Simulation summary

1. Ba2MgSe3 [Immm, no. 71]: DFT-r2SCAN onset of strong absorption (10 per μm) 3.071 eV, reflectance at 589 nm 19.20 %, refractive index at 589 nm 2.560, extinction coefficient at 589 nm 0.000, refractive index at 193 nm 2.123, extinction coefficient at 193 nm 1.907